Compound  Symmetry  Method  Mean atomic volume [Å³/atom]
InSbSe  Pm, monoclinic  r2SCAN meta-GGA  35.0